- reduced-density amorphous InGaZnO4 (ρ = 4.75 g cm⁻³), O atom (bonded to 1 Ga and 2 Zn at 1.81 to 1.99 Å), no defects, quench #1: r2SCAN (remark: such values missed their lab check; a learned potential made the glass) C_Q (e²qQ/h) of ¹⁷O 4.38 MHz, quadrupolar asymmetry 0.64